Calculated properties

| Crystal | Symmetry | Case | Method | Remark | Result |
|---|---|---|---|---|---|
| single Ni adatom at a square-microfacet (A-type) step on the Pd(111) surface | - | - | RPBE | the same calculation in r2SCAN+rVV10 missed its lab check on barriers; the slab's magnetism may be an artefact | upper-terrace surface diffusion activation energy, hop mechanism 0.131 eV; hopping activation energy along the base of the step 0.494 eV; Ea for step descent by hopping (initial state at the upper step edge) 0.569 eV; ESB for a descending hop (descent transition state relative to terrace transition state) 0.479 eV; activation energy for step descent via the exchange mechanism, starting at the upper edge 0.266 eV; Schwoebel barrier for exchange at the step edge (descent saddle less terrace saddle) 0.176 eV |
| ZrHfO4 | Pc, #7 | Al–N complex (Al_Hf–N_O), polar orthorhombic phase, Hf and Zr in alternate (001) planes, charge +1, spin 1/2, on the O site with 2 Hf and 1 Zr at a mean 2.11 Å, about C1 symmetry, nucleus: O with 1 N at 1.40 Å, 1 Hf at 2.15 Å and 1 Zr at 2.29 Å, 1.4 Å from the atom with the most spin | HSE06 | - | ¹⁷O hyperfine coupling (Axx + Ayy + Azz)/3 -8.23 MHz; anisotropic part b of the ¹⁷O hyperfine interaction (A∥ = a_iso + 2b) -19.2 MHz; e²qQ/h for ¹⁷O -11.7 MHz; asymmetry parameter η 0.55; net spin within the atom's Voronoi cell 0.100 electrons; s-projected spin magnetization within the atom's PAW sphere 0.001 electrons |
| hydroxylated rutile SnO2(110), with 4.7 terminal OH and 4.7 bridging OH per nm² | - | ordered monolayer of the silanetriol C6H8O3Si (O-H* + R-Si(OH)3 → O-Si(OH)2R* + H2O, R = phenyl) | BEEF-vdW on rev-vdW-DF2 geometries | not checked against measurements; sensitive to the slab's thickness; the silanes aren't cross-linked; a small difference, which magnifies errors; at one density or more, includes a rearrangement of the surface | differential reaction energy per molecule from 3.11 to 4.66 molecules/nm² (negative = favorable) 1.2 eV |
| gaseous Si(NCO)2 | - | name: bis(isocyanato)silicon | G0W0@ωB97X-D3(BJ)//ωB97X-D3(BJ) | not checked against measurements | BE of occupied level 11 (levels counted from the highest, degeneracies grouped) 21.0 eV; BE of occupied level 12 (levels counted from the highest, degeneracies grouped) 29.3 eV; BE of occupied level 13 (levels counted from the highest, degeneracies grouped) 34.5 eV |
| α-quartz SiO2 | P3221, #154 | Ge–Cu complex (Ge_Si–Cu_i), charge 0, spin 1/2, about C1 symmetry, nucleus: O with 1 Si at 1.60 Å and 1 Ge at 1.76 Å, 3.75 Å from the atom with the most spin | PBEsol on HSE06 geometries | this charge is never the stable one | ¹⁷O hyperfine coupling (Axx + Ayy + Azz)/3 -21.1 MHz; anisotropic part b of the ¹⁷O hyperfine interaction (A∥ = a_iso + 2b) -3.63 MHz; e²qQ/h for ¹⁷O -6.11 MHz; net spin within the atom's Voronoi cell 0.022 electrons |
| a-InZnO (In:Zn = 2:1) | - | O atom (bonded to 2 In and 2 Zn; 3.86 Å from the defect) at interstitial H (charge -1; as a hydroxyl; nearest metals In at 2.5 Å, Zn at 2.5 Å, In at 2.6 Å, In at 2.7 Å and In at 3.0 Å) | r²SCAN | such values missed their lab check; a learned potential made the glass; it may ionize in a larger cell; metals trap two of the electrons, and in HSE06 such forms are almost never as stable as charge +1 | ¹⁷O quadrupolar coupling constant C_Q -3.01 MHz; electric field gradient asymmetry parameter 0.07 |
| AlN | - | Sc–Y complex (Sc_Al–Y_Al), charge -1, spin 1/2, about C1 symmetry, nucleus: N with 4 Al at 1.87 to 1.93 Å, 3.62 Å from the atom with the most spin | DD-PBE0 on HSE06 geometries | - | a_iso(¹⁴N) 15.0 MHz; axial part b of the ¹⁴N hyperfine interaction (A∥ = a_iso + 2b) 0.87 MHz; net spin within the atom's Voronoi cell 0.036 electrons |
| post-reaction complex of the gas-phase protolysis InCl2I + HI → InClI2 + HCl | - | in the singlet electronic state | r2SCAN-D4//ωB97X-D3(BJ) | not checked against measurements | H − H(separated reactants) at 298 K -56.7 kJ/mol |
| BaTiO3/BaZrO3 superlattice (perovskite structure, (110) orientation) | - | 2 and 2 cation planes in turn, stress-free, space group Pma2, pseudocubic axes a ≤ b | LDA | not checked against measurements; the cell is polar, so this may be a frozen ferroelectric's response | ionic polarization calculated from formal charges 14.7 μC/cm² |
| a-GaZnO (Ga:Zn = 1:1) | - | Zn atom (bonded to 3 O; to 4 O without the defect; 1.69 Å from the defect) at an O vacancy with one H 2.4 Å away (charge -1; as H on metal; the missing O was bonded to 1 Ga and 2 Zn; the metals nearest to the vacant site are Ga at 1.4 Å, Zn at 1.6 Å, Zn at 1.7 Å, Ga at 3.3 Å and Ga at 3.4 Å) | LAK on r2SCAN geometries | such values missed their lab check; a learned potential made the glass; metals trap two of the electrons | C_Q(⁶⁷Zn) -18.4 MHz |
| one Cu adatom at the triangular-microfaceted B step of the Re(0001) surface | - | - | r2SCAN+rVV10 | - | step attachment energy at the ascending step edge, relative to the terrace (negative if bound to the step) -0.452 eV |
| V_O carrying 2 extra F atoms near the SiO2 interface with the polar faces of Al0.25Ga0.75N | - | 1.0 Å inside a-SiO2, from interface 1, the metal face (0001) of Al0.25Ga0.75N against SiO2 | HSE06 | one site in one model | total spin magnetisation in charge state 0 0.00 μ_B |
| surface reaction N(CH3)2_ads → CH3NCH2_ads + H_ads on NiSi(010) terminated by both Ni and Si atoms (axis convention b < a < c) | - | - | rev-vdW-DF2 | the barrier may be too low, as DFT didn't follow the whole path | d(C–H) at the transition state for the bond being cleaved 1.93 Å; ν_imag of the transition state (magnitude, slab frozen) 92 cm⁻¹; net charge on the adsorbate at the saddle point (Bader partitioning) -0.79 e; ΔZPE‡ (forward) -0.12 eV |
| diffusion of fluorine along the Σ3 (111)[1-10] symmetrical tilt grain boundary in face-centered cubic aluminum | - | - | RPBE | the same calculation in r2SCAN missed its lab check | segregation energy referenced to the solute's lowest-energy site in bulk Al (negative values favor segregation) -0.07 eV |
| amorphous In-Zn oxide (In:Zn = 1:1) | - | In atom (bonded to 5 O at 2.06 to 2.26 Å), defect-free, quenched sample 6 | HSE06 on r2SCAN geometries | such values missed their lab check, which had only other elements; a learned potential made the glass | ¹¹⁵In NMR quadrupolar coupling parameter C_Q 352 MHz |
| O at the Σ9 (221)[1-10] symmetric tilt grain boundary in fcc Ir | - | substitutional solute on the Ir site, 2.25 atoms nm⁻² | LAK + Landauer transport | the same calculation in r2SCAN missed its lab check on pure metals' clean boundaries; may not be converged | change in specific resistance relative to the clean grain boundary 0.088 fΩ m²; resistance-area product 0.762 fΩ m²; mean electron reflectance 59.5 %; specific Landauer conductance (per unit area) 0.7806 ×10¹⁵ S/m² |
| o-HfO2 | Pca21, #29 | Ti–Zr complex (Ti_Hf–Zr_Hf), charge -1, spin 1/2, about C1 symmetry, nucleus: Ti with 7 O at 2.03 to 2.39 Å, part of the defect and with the most spin | PBEsol on HSE06 geometries | transition-metal guests' couplings missed their lab check; the electron may be partly the host's own; the orbital term is left out, and may be large | A_dip(⁴⁷Ti) (A∥ = A_iso + 2A_dip) 15.6 MHz |
| amorphous InGaZnO4 with a low mass density of 4.75 g cm⁻³ | - | O atom (bonded to 1 In and 2 Zn; 3.10 Å from the defect) at an O vacancy with one H 3.0 Å away (charge -1; as H on metal; the missing O was bonded to 2 In and 1 Zn; the metals nearest to the vacant site are In at 1.4 Å, In at 2.4 Å, Zn at 2.6 Å, Ga at 3.1 Å and In at 3.7 Å) | LAK on r2SCAN geometries | such values missed their lab check; a learned potential made the glass; metals trap two of the electrons, and in HSE06 such forms are almost never as stable as charge +1 | ¹⁷O quadrupolar coupling constant C_Q 4.43 MHz |
| the reactant complex of the gas-phase reaction Ru(dmpd)2 + Si(OH)(NH2)3 → Ru(OSi(NH2)3)(dmpd) + Hdmpd | - | singlet; second reactant: a molecular model of a silanol on nitride; surface modeled: silicon nitride; Hdmpd: 2,4-dimethyl-1,3-pentadiene, dmpd: 2,4-dimethylpentadienyl | ωB97M-V//ωB97X-D3(BJ) | not checked against measurements | H − H(separated reactants) at 298 K -23.7 kJ/mol |
| Si | - | Ga–Ni complex (Ga_Si–Ni_i), charge 0, spin 1/2, about Cs symmetry, nucleus: Ga with 4 Si at 2.36 to 2.55 Å and 1 Ni at 2.37 Å, part of the defect, 2.37 Å from the atom with the most spin | PBEsol on HSE06 geometries | the isotropic part lacks core polarization | ⁶⁹Ga isotropic hyperfine coupling 2.57 MHz; anisotropic part (A∥ − a_iso)/2 of the ⁶⁹Ga hyperfine interaction 25.3 MHz |
| clean Ag(111) surface | - | surface Ag atom (bonded to 9 Ag, and to Mo of the adsorbate; 0.2 Å below the adsorbate-free surface's top heavy atom) beside the adsorbed product of the step MoCl5 → MoCl4* + Cl*, adsorbed at an areal density of 0.87/nm² | r2SCAN ΔSCF on r2SCAN+rVV10 geometries | its lab check passed, but had no case like this; may be in another magnetic state; the product may have lower forms | BE(Ag 3d5/2) relative to the Fermi edge with single-line experimental calibration 366.78 eV; Ag 3d5/2 BE shift from the substrate signal -1.53 eV; Ag 3d5/2 initial-state shift vs. the substrate line 0.09 eV; ΔBE_final(Ag 3d5/2) vs. substrate peak -1.62 eV |
| H in a subsurface interstitial site of stepped Rh(211) | - | 1.4 × 10¹⁴ H atoms/cm², most stable position in the 2.15–4.3 Å depth range | rev-vdW-DF2 | - | maximum atomic displacement d_max in the host 0.05 Å; host-lattice strain energy 0.09 eV |
| monoclinic ZrO2 | - | C–Hf complex (C_O–Hf_Zr), charge -1, spin 1/2, on the O site with 4 Zr at a mean 2.21 Å, about C1 symmetry, nucleus: O with 2 Zr at 2.05 to 2.06 Å and 1 Hf at 2.16 Å, 2.95 Å from the atom with the most spin | DD-PBE0 on HSE06 geometries | this charge is never the stable one | ¹⁷O hyperfine coupling (Axx + Ayy + Azz)/3 -6.57 MHz; anisotropic part b of the ¹⁷O hyperfine interaction (A∥ = a_iso + 2b) -3.43 MHz; e²qQ/h for ¹⁷O -0.62 MHz; net spin within the atom's Voronoi cell 0.022 electrons |
| Al2Pt | Fm-3m, #225 | Na atom occupying a Pt lattice site (Na_Pt), chemical potentials bounded by the elemental phases or spontaneous vacancy formation, competing compounds not considered | optB86b-vdW on r2SCAN geometries | not checked against measurements | Na impurity formation energy in the Pt-rich limit, referenced to bulk Na 4.52 eV; Na impurity formation energy in the Al-rich limit, referenced to bulk Na 1.86 eV |
| As2Se3 (amorphous) | - | one He atom, at the limiting aperture of a single model cell, centered 2.47 Å from the closest atom of the undeformed glass, with a nearest contact of 2.77 Å from diffusant He to network As | PBE0-D3(BJ) on r2SCAN+rVV10 geometries | not checked against measurements; a learned potential made the glass | percolation barrier for permeation through the glass, measured from the free gas 0.26 eV; overall diffusion barrier along the optimal minimum-energy path (MEP) through the glass, referenced to the lowest-energy site 0.28 eV |
| the gas-phase dissociation VHEt3 → VEt3 + H | - | - | ωB97M-V//ωB97X-D3(BJ) | not checked against measurements | bond dissociation energy D_0 2.11 eV |
| excess Ni atom in non-crystalline Hf2Si2O5N2 | - | q = 0 e, averaged over the simulation cells | r2SCAN+rVV10 on r2SCAN geometries | not checked against measurements; a learned potential made the glass | barrier for 10 Å migration out of its deepest site 2.04 eV |
| near-interface O vacancy at SiO2 on fully relaxed Si0.25Ge0.75(001) | - | distance to interface 2 = 1.6 Å, in a-SiO2, Si coordination number 2 | TASK | one site in one model; one charge is only metastable; the same calculation in HSE06 missed its lab check | energy of the +2/+1 transition level relative to the valence-band edge of Si0.25Ge0.75 -0.38 eV; energy of the +2/0 transition level relative to the valence-band edge of Si0.25Ge0.75 -1.61 eV; energy of the +1/0 transition level relative to the valence-band edge of Si0.25Ge0.75 -2.84 eV |
| CoCp2 adsorbed on bare rutile TiO2(110) | - | molecular adsorption, coverage 0.87 nm⁻² | r2SCAN+rVV10 | the gap nearly closes, so it's sensitive to the cell and method | Q_Bader(adsorbate), net 0.68 e; vacuum level shift ΔE_vac due to adsorption -2.54 eV; adsorbate spin magnetic moment from Hirshfeld partitioning (absolute value) 0.23 μ_B |
| gaseous Si2 | - | name: disilicon | binary-encounter-Bethe (BEB) theory on G0W0 levels//ωB97X-D3(BJ) | not checked against measurements | total EI cross section (8 eV) 0.00603 Å²; total EI cross section (10 eV) 1.07 Å²; total EI cross section (12 eV) 2.35 Å²; total EI cross section (15 eV) 4.17 Å²; total EI cross section (20 eV) 6.39 Å²; total EI cross section (30 eV) 8.48 Å² |
| shorted capacitor of tetragonal (P42/nmc) Hf0.5Zr0.5O2 (100) between RuAl(110) electrodes | - | 8 cation planes thick, ordered alloy, clamped to the polar phase's lattice, pseudocubic indices, fourfold axis in the plane along the polar phase's long axis, CsCl-type RuAl strained to fit the film, abrupt single-domain model, at the narrower of its two interfaces | r2SCAN+rVV10 | not checked against measurements | vertical distance between the outermost film cations and the electrode's surface plane 2.54 Å; out-of-plane buckling of the electrode's atomic layer adjacent to the film 0.59 Å; electrode Bader charge (half nearest the interface) 2.75 e/nm²; average net charge on the film's outermost oxygen atoms from Bader analysis -1.42 e; signed distance from the film's outermost cation plane to its outermost oxygen atom (outward positive) 1.25 Å |
| wurtzite ZnO | P63mc | Au on Zn's site, net spin 0 μB at charge +1 and 1 μB at charge 0 | DD-r2SCAN | a lower electronic state was found; such values missed their lab check | vertical optical ionization energy, electron to the conduction band, initial charge state 0 3.24 eV; vertical optical emission energy, defect to valence band, charge 0 before capture 0.11 eV; E_opt (vertical), hole photoionization to the valence band from charge +1 3.35 eV |